{"compound": "dehydrated amorphous SiO₂ surface exposing strained silicon atoms and bearing 1.4 free OH groups per square nanometer", "system": "C atom (in C4H10O3P; bonded to 2 H, C and P) of reacted BuPO3H2 (split into C4H10O3P (on Si) and H (on O)), at a coverage of 0.69/nm²", "method": "r²SCAN ΔSCF on r²SCAN+rVV10 geometries", "remark": "its lab check passed, but had no case like this; one small patch, and a learned potential made the glass; the surface is metastable, as it has a lower form; other products may be lower", "carbon 1s ionisation energy referred to the adsorbate-free surface's vacuum level after calibration against a single measured line [eV]": 291.10}